Computed values

With DFT-HSE06, we obtain for orthorhombic Si2CN4 in Aea2 a longest Si bond length in the first coordination shell of 1.729 Å. With DFT-HSE06, we obtain for monoclinic Ag4Cd2SiGeS8 in Pm (-1% biaxial strain in the (001) plane) a longest Si bond length in the first coordination shell of 2.139 Å and a strain along the (001) plane normal of 1.130 %. With DFT-r2SCAN, we obtain for orthorhombic MgCu2SiSe4 in Pmn2_1 (+3% biaxial strain in the (010) plane) a longest Si bond length in the first coordination shell of 2.330 Å and a strain along the (010) plane normal of -2.592 %. Calculations on TiNi2Si6 in Immm (-2% biaxial strain in the (010) plane) with DFT-r2SCAN yield a longest Si bond length in the first coordination shell of 2.919 Å and a strain along the (010) plane normal of 1.784 %.